Calculated properties

[r²SCAN+D4] HS2O3Cl3 (space group P-1): calculated density = 2.11 g/cm3, signed distance to the hull of all other phases (positive above) = 239 meV/atom
[r²SCAN+U] Ba3NiO4 (space group I4/mmm): calculated density = 5.78 g/cm3, signed distance to the hull of all other phases (positive above) = 187 meV/atom
[PBE] AgF4 (space group I41md): calculated density = 4.05 g/cm3, signed distance to the hull of all other phases (positive above) = 55 meV/atom, cohesion energy = 2.20 eV per atom, Fermi-level density of states = 0.27 per eV per atom
[r2SCAN] CdZrO3 (space group Pnma): calculated density = 6.62 g/cm3, signed distance to the hull of all other phases (positive above) = 39 meV/atom, cohesion energy = 5.77 eV per atom
[PBE] TiPd austenite: calculated density = 8.00 g/cm3, signed distance to the hull of all other phases (positive above) = 79 meV/atom, cohesion energy = 4.96 eV per atom, Fermi-level density of states = 1.62 per eV per atom
[r²SCAN+rVV10] AcOI (space group P4/nmm): calculated density = 7.36 g/cm3, signed distance to the hull of all other phases (positive above) = -191 meV/atom, cohesion energy = 5.82 eV per atom
[r2SCAN] Heusler Co2ZrSn (space group Fm-3m): calculated density = 8.87 g/cm3, signed distance to the hull of all other phases (positive above) = -42 meV/atom, cohesion energy = 5.00 eV per atom, Fermi-level density of states = 0.19 per eV per atom [observed: density = 8.99 g/cm³ (AlCu2Mn type, X-ray density)]
[r²SCAN+rVV10] TaCl (space group P63/m): calculated density = 7.86 g/cm3, signed distance to the hull of all other phases (positive above) = 576 meV/atom, cohesion energy = 5.36 eV per atom, Fermi-level density of states = 0.16 per eV per atom
[r²SCAN+rVV10] K2NiO2 (space group Cmmm), spin-unpolarized: calculated density = 3.85 g/cm3, cohesion energy = 3.81 eV per atom
[r2SCAN] LaMnSiN (space group P4/nmm): calculated density = 6.05 g/cm3, signed distance to the hull of all other phases (positive above) = 27 meV/atom, cohesion energy = 5.18 eV per atom, Fermi-level density of states = 0.17 per eV per atom
[r2SCAN] AuGa2 (space group Fm-3m): calculated density = 9.85 g/cm3, signed distance to the hull of all other phases (positive above) = -79 meV/atom, cohesion energy = 3.26 eV per atom, Fermi-level density of states = 0.28 per eV per atom
[r²SCAN+U] VO2(M2) (space group C2/m): calculated density = 4.65 g/cm3, signed distance to the hull of all other phases (positive above) = -9 meV/atom [observed: density = 4.05 g/cm³ (VO2(B))]